DFT results

r2SCAN predicts that a (10-10)-oriented surface of ZrMn2Pd3 (P-3m1, No. 164) has a surface energy per unit area of 1.72 J m⁻².
r2SCAN predicts that ZrFeAl4 (P4/nmm) has a magnetic moment of 0.00 μB per atom.
r2SCAN+rVV10 predicts that Pb3Se4 (P21, No. 4) has an atomic volume of 28.7 Å³ per atom.
r2SCAN gives ScZr3N5 (P-1, No. 2) a volumetric mass density of 5.46 g cm⁻³, a signed distance to the hull of all other phases (positive above) of 45 meV atom⁻¹ and an E_coh per atom of 6.85 eV/atom.
r2SCAN+U predicts that Ga2CrO5 (C2/m, No. 12) (remark: the magnetic order is undecided) has a maximum local moment m_max of 1.93 μB, a J_s of 0.30 T, an absolute spin polarisation at the Fermi level of 100 % and a magnetic energy difference ΔE = E_other − E_FM (lowest-energy other order) of 0.0 meV per magnetic atom.
r2SCAN predicts that Rh2SiB (P-3m1, No. 164) has an atomic volume of 12.1 Å³ per atom.
r2SCAN predicts that TaVWCrAgAl (P4/nmm) (remark: the magnetic order is undecided) has a magnetic moment of 0.00 μB per atom.
r2SCAN predicts that LiFeRh2 (Fm-3m, No. 225) has a bulk modulus of 168 GPa.